With SevenNet-0 (machine-learned potential), we obtain for AuKSeO6 (P312) (remark: without LO-TO splitting) a maximum zone-center phonon frequency (no LO-TO splitting) of 629 cm⁻¹.
With DFT (PBEsol), we obtain for a two-dimensional structure of Sb2Te2Se (isotropic in-plane strain of +1%) an EA of 4.3 eV.
Calculations on CrMo3N4 (P-3m1) (ε_[1-100] = -0.8%, uniaxial) with DFT (PBEsol) yield an atomic volume of 9 Å³/atom.
With DFT (PBE), we obtain for orthorhombic K3SbS4 an electron effective mass m* of 0.57 m_0.
With r2SCAN+rVV10, we obtain for SrTiNi2Sb2 (R3m) a density of electronic states g(E) within roughly 0.2 eV on either side of the Fermi level of 0.239 states/eV per atom.
With PBE0@PBE, we obtain for ordered YIn0.5Ga0.5O3 (P-6m2) (+3.6% shear, axes [11-20] and [0001]) a theoretical E_gap of 4.4 eV.
With DFT (LDA), we obtain for SnVS2Se2 (P3m1) a net magnetic moment μ of 0.2 Bohr magnetons per atom.
Calculations on ordered In0.2Al0.8Sb (R3m) (under 1 GPa) with PBE0 yield a theoretical E_gap of 2.2 eV.
With DFT (PBEsol), we obtain for CuBe4As3 (P-6m2) a formation enthalpy of 0.4 eV/atom.
Calculations on hexagonal WC (under 12 GPa) with DFT (PBEsol) yield a density of electronic states g(E) within roughly 0.2 eV on either side of the Fermi level of 0.143 states/eV per atom, a free-carrier plasma energy averaged over all directions of 3.468 eV, an intraband plasma frequency ω_p (E ∥ ab) of 3.483 eV, a Drude ħω_p (c-axis component) of 3.439 eV, a directionally averaged resistivity–mean free path product of 23.64 10⁻¹⁶ Ω m² and an in-plane ρλ product of 22.69 10⁻¹⁶ Ω m².
With EAM (force field), we obtain for NiCo2Fe (P4/mmm) (under biaxial strain of -1% in the (100) plane) an atomic volume of 11 Å³/atom.
With DFT (LDA), we obtain for AgAuCd2 (Fm-3m) a lowest optical-branch frequency at the BZ center (negative for an imaginary mode) of 89.80 cm⁻¹.
Calculations on CoMn2Sb2O8 (P2_1/c) with PBE+U yield a cell parameter a of 5.825 Å, a cell length b of 9.364 Å, a c of 9.951 Å and a lattice angle β of the conventional cell of 124.3 °.
Calculations on In2PN (P-4m2) with MACE-MPA-0 (machine-learned potential) yield an atomic volume of 20 Å³/atom.
With PBE+D3(BJ), we obtain for AlCdBaSi2 (P3m1) (remark: doubtful: it includes the strain energy of another functional's geometry) a formation enthalpy of -0.1 eV/atom.
Calculations on HCrO2 (Pm) (uniaxial strain ∥ [001]: +2.4%, transverse dimensions constant) with SevenNet-l3i5 (machine-learned potential) (remark: doubtful) yield an E_strain of 3.143 meV per atom and a uniaxial stress (+ tensile, − compressive) of 4.260 GPa.
Calculations on Al5BAs6 (P3m1) with MACE-MPA-0 (machine-learned potential) yield a bulk modulus of 79 GPa.
Calculations on Rh3MoZr2 (R-3m) (under biaxial strain of -1.5% in the (0001) plane) with DFT (PBEsol) yield a theoretical E_gap of 0.0 eV.
Calculations on In4TeSe2S (P3m1) with DFT (r2SCAN) (remark: doubtful: it includes the strain energy of another functional's geometry) yield a formation enthalpy of -0.6 eV/atom.
Calculations on ordered Mg0.4Zn0.6Te (R3m) with MACE-MPA-0 (machine-learned potential) yield a formation enthalpy of -0.6 eV/atom.
With DFT (PBE), we obtain for B2 MoTa (+1.5% biaxial strain parallel to (111), zero out-of-plane strain) a lowest optical-branch frequency at the BZ center (negative for an imaginary mode) of 207.6 cm⁻¹.
With DFT (r2SCAN), we obtain for ordered K0.5Na0.5NbO3 (R3m) (+1.2% shear, axes [0001] and [1-100]) (remark: doubtful) a hole effective mass (harmonic mean over directions) of 1.640 m_0.
With AM05, we obtain for ordered In0.6Al0.4Sb (I-4m2) an atomic volume of 33 Å³/atom.
With DFT (PBE), we obtain for ordered Cs0.75Rb0.25F (Cmmm) (ε_[100] = +0.75%, uniaxial) a cell parameter a of 8.601 Å, a cell length b of 12.05 Å, a c of 4.246 Å, a crystallographic density D_x of 4.227 g/cm³, a ⟨d_NN⟩ of 2.987 Å and a shortest bond length from Rb to its first coordination sphere of 2.954 Å.